First-principles data

Compound, Space group, Case, Functional, Result
thulium oxysulfide, "P-3m1, No. 164", for T = 300 K, r²SCAN, lattice component of thermal conductivity (κ_l) 16 W/m·K; isotope-pure lattice thermal conductivity (LTC) 16 W/m·K; lattice thermal conductivity at a grain size of 100 nm 9.0 W/m·K; lattice thermal diffusivity α_L 7.2 mm²/s; C_V 2.24 MJ/(m³ K); C_v-weighted anharmonic phonon linewidth as % of frequency 1.1
Ag2CuAsO4, "P1, No. 1", -, HSE, electronic part of the relative permittivity (ε_el) 4.58; optical refractive index 2.14; birefringence 0.086; below-gap reflectance 0.132; optical polarizability 14.0 Å³ per formula unit